{"compound": "In2Au", "space_group": "Pnma", "system": "-0.8% biaxial strain in the (100) plane", "method": "PBEsol", "density of states within about 0.4 eV of the Fermi energy [states/eV per atom]": 0.371, "strain energy per atom [meV atom⁻¹]": 1.270, "average in-plane normal stress (+ tensile, − compressive) [GPa]": -0.917}
{"compound": "CoHf4P", "space_group": "P4/mcc", "method": "r2SCAN", "density of states within about 0.4 eV of the Fermi energy [states/eV per atom]": 0.828}
{"compound": "WHfN2", "space_group": "P-6", "system": "+1.6% biaxial strain in the (10-10) plane", "method": "PBEsol", "density of states within about 0.4 eV of the Fermi energy [states/eV per atom]": 0.175, "strain energy per atom [meV atom⁻¹]": 10.50, "average in-plane normal stress (+ tensile, − compressive) [GPa]": 9.182}
{"compound": "Pd12AuSn3", "space_group": "P4/mmm", "system": "-2% uniaxial strain along [001]", "method": "SOGGA", "density of states within about 0.4 eV of the Fermi energy [states/eV per atom]": 0.707, "strain energy per atom [meV atom⁻¹]": 1.904, "uniaxial stress σ (positive in tension) [GPa]": -1.843}
{"compound": "ordered MoReS3.5Te0.5", "space_group": "Pm", "method": "vdW-DF3-opt1", "density of states within about 0.4 eV of the Fermi energy [states/eV per atom]": 0.507}
{"compound": "Y6P2SbAs3", "space_group": "Cm", "method": "r2SCAN", "density of states within about 0.4 eV of the Fermi energy [states/eV per atom]": 0.110}
{"compound": "MnCuSrGe2", "space_group": "F222", "system": "I-4m2 order", "method": "HSEsol", "density of states within about 0.4 eV of the Fermi energy [states/eV per atom]": 0.199, "spin polarization P close to the Fermi level [%]": 41.20, "largest atomic spin magnetic moment [μ_B]": 4.000}
{"compound": "Ti3GaN2", "space_group": "P63/mmc", "system": "at 7.5 GPa", "method": "r2SCAN", "density of states within about 0.4 eV of the Fermi energy [states/eV per atom]": 0.452}
{"compound": "Bi3Ba6N2", "space_group": "I4/mmm", "method": "AM05", "density of states within about 0.4 eV of the Fermi energy [states/eV per atom]": 1.199}
{"compound": "Al3NiPdPtZr3", "space_group": "P-6", "method": "HSE06", "density of states within about 0.4 eV of the Fermi energy [states/eV per atom]": 0.292}
{"compound": "VTiO4", "space_group": "P-421m", "method": "r2SCAN", "density of states within about 0.4 eV of the Fermi energy [states/eV per atom]": 0.348, "spin polarization P close to the Fermi level [%]": 99.61, "largest atomic spin magnetic moment [μ_B]": 1.023}
{"compound": "ordered CuS0.5Te0.5", "space_group": "R3m", "system": "at 3 GPa", "method": "r2SCAN", "density of states within about 0.4 eV of the Fermi energy [states/eV per atom]": 0.675}
{"compound": "Pd4Hf3Si4", "space_group": "Immm", "method": "PBEsol", "density of states within about 0.4 eV of the Fermi energy [states/eV per atom]": 0.333}
{"compound": "InAl3As4", "space_group": "Pmmm", "method": "r2SCAN", "density of states within about 0.4 eV of the Fermi energy [states/eV per atom]": 0.389}
{"compound": "Zr4Cu3Ni5Sn4", "space_group": "P-43m", "method": "HSE06", "density of states within about 0.4 eV of the Fermi energy [states/eV per atom]": 0.246}
{"compound": "Al2ZnCu3", "space_group": "Immm", "method": "r2SCAN", "density of states within about 0.4 eV of the Fermi energy [states/eV per atom]": 0.167, "relative energy E_rel (reference: Imma ordering) [meV atom⁻¹]": 0.879}